{"compound": "NiAs-type NiBi", "space_group": "P63/mmc", "expt.": "formation enthalpy -1.85 kcal/mol, or -0.0401 eV/atom (298 K)", "method": "PET-OMat-S (machine-learned potential)", "formation energy from the elements [eV atom⁻¹]": 0.0}
{"compound": "Sn3S4TeSe", "space_group": "P3m1", "method": "DFT-PBE", "remark": "doubtful: it includes the strain energy of another functional's geometry", "formation energy from the elements [eV atom⁻¹]": -0.3}
{"compound": "tantalum arsenide (TaAs)", "space_group": "I41md", "method": "DFT-PBE", "remark": "doubtful: it includes the strain energy of another functional's geometry", "formation energy from the elements [eV atom⁻¹]": -0.5}
{"compound": "In3AlP2As2", "space_group": "Fmm2", "method": "DFT-PBEsol", "formation energy from the elements [eV atom⁻¹]": -0.3}
{"compound": "Al2In2PAs2Sb", "space_group": "Pmm2", "method": "PBE+D3(BJ)", "formation energy from the elements [eV atom⁻¹]": -0.2}
{"compound": "In3YO6", "space_group": "Pc", "method": "DFT-PBEsol", "formation energy from the elements [eV atom⁻¹]": -2.1}
{"compound": "Pb2TeSe", "space_group": "Pmc21", "method": "DFT-PBEsol", "formation energy from the elements [eV atom⁻¹]": -0.4}
{"compound": "Sn3MgO4", "space_group": "I4mm", "method": "DFT-r2SCAN", "remark": "doubtful: it includes the strain energy of another functional's geometry", "formation energy from the elements [eV atom⁻¹]": -1.7}
{"compound": "beta-Ge3N4", "space_group": "P63/m", "expt.": "Ge3N4 (phase not stated): formation enthalpy -0.0973 eV/atom (298 K)", "method": "DFT (LDA)", "remark": "doubtful: it includes the strain energy of another functional's geometry", "formation energy from the elements [eV atom⁻¹]": -0.4}
{"compound": "lithium gallium telluride (LiGaTe2)", "space_group": "R3m", "method": "DFT-r2SCAN", "remark": "doubtful: it includes the strain energy of another functional's geometry", "formation energy from the elements [eV atom⁻¹]": -0.6}
{"compound": "SnSiO4", "space_group": "C2221", "method": "PW91", "remark": "doubtful: it includes the strain energy of another functional's geometry", "formation energy from the elements [eV atom⁻¹]": -2.1}
{"compound": "zirconium silicate (ZrSiO4)", "space_group": "P2", "expt.": "ZrSiO4 (phase not stated): formation enthalpy -2036 kJ/mol, or -3.517 eV/atom (298 K)", "method": "MACE-MPA-0+D3(BJ) (machine-learned potential)", "formation energy from the elements [eV atom⁻¹]": -3.1}
{"compound": "Sr2OS", "space_group": "R-3m", "method": "DFT-PBEsol", "formation energy from the elements [eV atom⁻¹]": -2.4}
{"compound": "AgNa3C2O6", "space_group": "P-6m2", "method": "DFT-PBE", "formation energy from the elements [eV atom⁻¹]": -1.5}
{"compound": "GaInPt", "space_group": "F-43m", "method": "PET-OMat-S (machine-learned potential)", "formation energy from the elements [eV atom⁻¹]": -0.5}
{"compound": "In5AlPAs5", "space_group": "Pm", "method": "DFT-r2SCAN", "formation energy from the elements [eV atom⁻¹]": -0.4}
{"compound": "NaLi5Cl4Br2", "space_group": "C2/m", "method": "DFT (LDA)", "formation energy from the elements [eV atom⁻¹]": -2.0}
{"compound": "GaInSe2", "space_group": "C2/m", "method": "DFT-PBE", "remark": "doubtful: it includes the strain energy of another functional's geometry", "formation energy from the elements [eV atom⁻¹]": -0.5}
{"compound": "MgCd2Hg3O6", "space_group": "Cm", "method": "DFT-r2SCAN", "remark": "doubtful: it includes the strain energy of another functional's geometry", "formation energy from the elements [eV atom⁻¹]": -1.0}
{"compound": "Bi2O2Te", "space_group": "I4/mmm", "method": "DFT-PBEsol", "formation energy from the elements [eV atom⁻¹]": -0.9}
{"compound": "VInC2", "space_group": "P3m1", "method": "DFT (LDA)", "formation energy from the elements [eV atom⁻¹]": 0.7}
{"compound": "PbCoMn", "space_group": "P63/mmc", "method": "DFT-PBE", "formation energy from the elements [eV atom⁻¹]": 0.4}
{"compound": "NiPdGe2", "space_group": "Pmm2", "method": "DFT (LDA)", "remark": "doubtful: it includes the strain energy of another functional's geometry", "formation energy from the elements [eV atom⁻¹]": -0.3}
{"compound": "Mo3NiB3", "space_group": "Cmcm", "method": "DFT-r2SCAN", "formation energy from the elements [eV atom⁻¹]": -0.5}